The initial uptake of bis(ethylcyclopentadienyl)ruthenium after the inhibitor (dimethylamino)trimethylsilane (100 Pa; a full layer wherever it stays) on bare Ru(0001) versus 4H-SiC(0001), with one OH on each top Si atom (precursor partial pressure 10 Pa) was studied in transition-state theory on optB88-vdW//r2SCAN+rVV10 (no better than guessing on published processes) (remark: r2SCAN+rVV10 missed its lab check on sticking probabilities; first steps on ideal surfaces, not a film's selectivity; this approach missed its lab check on selectivity; uptake on Ru(0001) is rough; uptake on hydroxylated SiC may be too high), where its log10 of the uptake rate on Ru(0001) over that on hydroxylated SiC (150 °C) equals 23.5, its log10 of the uptake rate on Ru(0001) over that on hydroxylated SiC (250 °C) equals 19.1 and its log10 of the uptake rate on Ru(0001) over that on hydroxylated SiC (350 °C) equals 16.2.